Computed values

Calculations on W3S5Se (P3m1) with rVV10 yield an average volume per atom of 19.0 Å³ per atom. Calculations on Fe2PdPt (P4/mmm) (biaxially strained by +0.8% in the (001) plane) with HISS (remark: doubtful: it relaxed to a cell whose proportions differ from the given one's by over 8%) yield an average volume per atom of 14.9 Å³ per atom.